Simulation summary

formula & system & method & remark & (0/-1) charge transition level above the VBM of Si$_{0.5}$Ge$_{0.5}$ [eV] & (0/-2) charge transition level above the VBM of Si$_{0.5}$Ge$_{0.5}$ [eV] & (-1/-2) charge transition level above the VBM of Si$_{0.5}$Ge$_{0.5}$ [eV] \\
\hline
V_O near the SiO$_2$/relaxed Si$_{0.5}$Ge$_{0.5}$(001) interface & layer: amorphous SiO$_2$, distance from interface 1: 0.0 Å, bonded atoms: 2 Si & DFT-r2SCAN & one site in one model; one charge is only metastable; the same calculation in HSE06 missed its lab check & 3.10 & 2.01 & 0.92 \\